DFT results

At the MVS level, a thin film exposing the (001) face of PtScMg (about 8 Å thick (on the ordered crystal's own axes), with Hf for the outermost Sc) shows a work function of 3.88 eV.

According to PBEsol, a CuMgBa(100) slab (P4/nmm) (8.7 Å film) has a work function of 2.91 eV.

According to LDA, a PtLaAs(110) slab (I4₁md) (8.9 Å film) has a work function of 3.90 eV.

According to r²SCAN, a VHf₂C₃(001) slab (I4/mmm) (13.3 Å film) has a work function of 3.56 eV.